When the Mo vacancy on the Mo/Si-terminated (110) surface of C11b MoSi₂ (surface reconstruction not considered) is calculated with r2SCAN meta-GGA (remark: not checked against measurements; a lower path may exist; uses lower magnetic states in which it wasn't relaxed; this ideal face wouldn't be stable in equilibrium), the harmonic TST attempt frequency for the [-110] hop is 4.7 THz and the unstable-mode frequency at the saddle point, [-110] hop (magnitude) is 3.8 THz.